Calculated properties

## Ag at the Σ11 (113)[1-10] symmetric tilt grain boundary in fcc Ir, one solute atom per 0.86 nm²
r²SCAN results
remark: not checked against measurements
E_seg^FS (substitutional site in bulk Ir → most stable site on either fracture surface, negative = bound): -2.07 eV